Simulation summary

With r²SCAN, we obtain for 193Ir Mössbauer spectroscopy of Pd5IrSc6 in Cmmm, #65 a quadrupole splitting (QS) at the Ir site of -0.29 mm/s, a Vzz(Ir) of -1.72 ×10²¹ V/m² and an electric field gradient asymmetry η at the iridium nucleus of 0.79.

Calculations on NiP2O7 in P21 with r²SCAN+U yield a vibrational contribution to the entropy at 50 K of 6 J/(mol K).

Calculations on Y3IrS2 in I4/mmm with r²SCAN yield a Vzz(Ir) of 23.5 ×10²¹ V/m², an electric field gradient asymmetry η at the iridium nucleus of 0.00, an unsigned quadrupole coupling constant (QCC) of Ir of 463 MHz and a highest NQR transition frequency for Ir of 231 MHz.

With r²SCAN + spin-orbit coupling, we obtain for Fe8W3Hf in P3m1, #156 a local orbital moment on Hf for spin quantisation along the c axis of -0.024 μB and an orbital magnetic moment of hafnium with spins along the a axis of -0.037 μB.